Na2GeO3 in Cmc21 | HSE06@PBE | calculated smallest direct gap: 5.063 eV
PbZrO3 (lead zirconate) in Amm2 | GLLB-SC | calculated smallest direct gap: 5.051 eV